DFT results

r2SCAN predicts that CrNiRhPt (space group Pmmm) has a lightness in the CIE L*a*b* color space of 85, a CIE a* of 0.00, a CIE 1976 b* coordinate of -2 and a C* value in CIELAB color space of 2. r2SCAN+rVV10 predicts that LiCeCl5 (space group C2/c) has a mean atoms-in-molecules (AIM) basin volume for Li of 3.7 Å³, a mean atoms-in-molecules (AIM) basin volume for Ce of 17.7 Å³ and a mean atoms-in-molecules (AIM) basin volume for Cl of 35.3 Å³. r2SCAN+rVV10 predicts that PdGa2Br8 (space group C2/m) has a single-crystal elastic constant C46 of -0.6 GPa. r2SCAN predicts that SrPd2ZnAl (space group I-4m2) has a reflectivity for light of wavelength 450 nm of 52 %, a reflectivity for light of wavelength 550 nm of 70 %, a reflectivity for light of wavelength 633 nm of 77 % and a reflectivity for light of wavelength 650 nm of 78 %. r2SCAN+rVV10 predicts that ordered In0.5Al0.5I2 (space group P2_1/m) has a single-crystal elastic constant C44 of 3.8 GPa, a single-crystal elastic constant C55 of 4.8 GPa, a single-crystal elastic constant C66 of 4.4 GPa, a single-crystal elastic constant C15 of 0.5 GPa, a single-crystal elastic constant C25 of 0.4 GPa and a single-crystal elastic constant C35 of -0.4 GPa. HSE06 gives Na2UNp2S6 (space group C2/m) a calculated minimum direct band gap of 1.69 eV. r2SCAN gives La6MnSn2S14 (space group P3) a bandgap pressure coefficient αP of -5.4 meV/GPa, a calculated dE_g/d ln V of 0.32 eV, a d ln M/d ln V of 0.00 and a bulk modulus −V(∂P/∂V) of 58.6 GPa. r2SCAN predicts that ScNiAs (space group F-43m) has a nearest-neighbour Ni–As distance of 2.51 Å and a nearest-neighbour Sc–Ni distance of 2.51 Å. r2SCAN gives Lu5In3O (space group I4/mcm) a single-crystal elastic constant C11 of 138 GPa, a single-crystal elastic constant C12 of 31.5 GPa, a single-crystal elastic constant C13 of 47.6 GPa, a single-crystal elastic constant C33 of 111 GPa, a single-crystal elastic constant C44 of 62.7 GPa and a single-crystal elastic constant C66 of 52.2 GPa. r2SCAN predicts that SrBr2·H2O (space group Pnma) has an average electron effective mass of 0.33 m0. r2SCAN+U predicts that Ba3Ti2NbO9 (space group P-3m1) has a bulk modulus of 172 GPa. r2SCAN predicts that MgIr4Ge6 (space group I-42m) has an Ir 5d projected DOS at the Fermi level (states/eV per Ir atom) of 0.12, a Ge 4s projected DOS at the Fermi level (states/eV per Ge atom) of 0.017 and a Ge 4p projected DOS at the Fermi level (states/eV per Ge atom) of 0.11. r2SCAN+U gives AuCr(SO4)2 (space group C2/m) a magnitude of ms(Cr) with SOC of 2.43 μ_B. r2SCAN predicts that Nb2Ir2InSb (space group I-42d) has a V/N of 19.9 Å³ per atom. r2SCAN predicts that W2Rh5Pt (space group Amm2) has a reflectivity for light of wavelength 450 nm of 67 %, a reflectivity for light of wavelength 550 nm of 63 %, a reflectivity for light of wavelength 633 nm of 62 % and a reflectivity for light of wavelength 650 nm of 62 %. r2SCAN predicts that ordered Mg7Ga0.5Al0.5 (space group Amm2) has a real part of the dielectric constant at a wavelength of 633 nm of -34 and an imaginary part of the dielectric function at 633 nm of 13. r2SCAN gives Mg8Au3Sn2 (space group Cmmm) an unscreened Drude plasma energy of 4.18 eV, an unscreened plasma energy (minimum over polarisation directions) of 3.50 eV, an energy of the lowest-lying plasmon of 10.53 eV, a −ε′/ε″ (633 nm) of 0.25, a percentage of solar radiation absorbed by an opaque slab of 38 % and a luminous transmittance T_lum for a 10 nm thin film of 27 %. r2SCAN predicts that Ti3Fe (space group Cmcm) has a Fe-site Vzz of 4.69 ×10²¹ V/m² and a η of the EFG at Fe of 0.02. r2SCAN+rVV10 predicts that ZrGeTe3Se (space group Cmc2_1) has an absolute value of eQV_zz/h at the germanium nucleus of 54.2 MHz, a highest Ge NQR frequency of 9.02 MHz, a Se-site Vzz of 42.5 ×10²¹ V/m² and a η of the EFG at Se of 0.03. r2SCAN gives Ta2Ge (space group I4/mcm) a Ge–Ge nearest-neighbor distance of 2.62 Å and a nearest-neighbour Ta–Ge distance of 2.67 Å. r2SCAN predicts that Sr2PdAuGa4 (space group Amm2) has an imaginary part of the interband dielectric function at 0.5 eV of 61, an imaginary part of the interband dielectric function at 0.75 eV of 42, an imaginary part of the interband dielectric function at 1 eV of 31, an imaginary part of the interband dielectric function at 1.25 eV of 26, an imaginary part of the interband dielectric function at 1.5 eV of 20 and an imaginary part of the interband dielectric function at 2 eV of 10. r2SCAN+U+rVV10 gives K6Fe3Br14 (space group P1) a V/N of 32.0 Å³ per atom. r2SCAN+rVV10 predicts that AgTe2Se (space group R3m) has a hyperbolic bandwidth of 0.00 eV and a mean interband ε″ (800–2500 nm) of 58. r2SCAN predicts that ScMgZn2 (space group Cmcm) has a nearest-neighbour Mg–Zn distance of 2.75 Å and a nearest-neighbour Sc–Zn distance of 2.86 Å.